compound & symmetry & functional & estimated depth of the Eu²⁺ 5d level below the conduction band minimum [eV] \\
\hline
orthorhombic SrP2N4 & No. 40 & r2SCAN+U, at the ground state's structure & 0.63 \\